Simulation summary

At the BLYP level, BaTa2S6 (space group P-31m) shows a wavenumber of the lowest-lying optical phonon at the Brillouin zone centre (negative if imaginary) of -72.01 cm⁻¹. According to Stillinger-Weber (force field), ZnTe (space group P6422) (uniaxial [0001] strain of +2.25%) (remark: doubtful: it relaxed to a cell whose proportions differ from the given one's by over 8%) has a wavenumber of the lowest-lying optical phonon at the Brillouin zone centre (negative if imaginary) of 53.01 cm⁻¹. According to r²SCAN+D3(BJ), OsO4 (space group I-42m) (at 8 GPa) has a wavenumber of the lowest-lying optical phonon at the Brillouin zone centre (negative if imaginary) of 194.2 cm⁻¹. At the DFT-PBEsol level, CdSnF6 (space group Fm-3m) (at p = 16 GPa) shows a wavenumber of the lowest-lying optical phonon at the Brillouin zone centre (negative if imaginary) of -153.2 cm⁻¹, an average electronic part of the relative permittivity of 2.171, an isotropically averaged refractive index n(λ → ∞) of 1.474 and an extraordinary minus ordinary refractive index of 0.000. According to DFT-HSE06, SrPbCu2As2 (space group P-3m1) has a wavenumber of the lowest-lying optical phonon at the Brillouin zone centre (negative if imaginary) of 48.01 cm⁻¹. According to SevenNet-0 (machine-learned potential), MgHfF6 (space group C2/m) (remark: doubtful) has a wavenumber of the lowest-lying optical phonon at the Brillouin zone centre (negative if imaginary) of 40.59 cm⁻¹. According to DFT-r2SCAN, Cd3Zn3SeTe5 (space group P3m1) (at p = 0.5 GPa) has a wavenumber of the lowest-lying optical phonon at the Brillouin zone centre (negative if imaginary) of 19.89 cm⁻¹. At the DFT-PBEsol level, Ca2TlIO6 (space group R3) shows a wavenumber of the lowest-lying optical phonon at the Brillouin zone centre (negative if imaginary) of 64.03 cm⁻¹. At the DFT-PBEsol level, GaAlO2 (space group R-3m) (+1.2% uniaxial strain along [1-100]) shows a wavenumber of the lowest-lying optical phonon at the Brillouin zone centre (negative if imaginary) of 106.0 cm⁻¹. According to DFT-HSE06, SrGa4O7 (space group C2/c) (uniaxial [001] strain of -0.8%) has a wavenumber of the lowest-lying optical phonon at the Brillouin zone centre (negative if imaginary) of 75.23 cm⁻¹. At the DFT-PBEsol level, ordered AlP0.5Sb0.5 (space group P3m1) shows a wavenumber of the lowest-lying optical phonon at the Brillouin zone centre (negative if imaginary) of 64.43 cm⁻¹. At the DFT-HSE06 level, Tl3AsSe3 (space group R3m) shows a wavenumber of the lowest-lying optical phonon at the Brillouin zone centre (negative if imaginary) of 19.19 cm⁻¹.